PBEsol against the same mixture relaxed again predicts that Zr5N6 (P-3m1, no. 164) (compare: mixture) has a PBEsol energy relative to the mixture of competing phases of 68 meV per atom.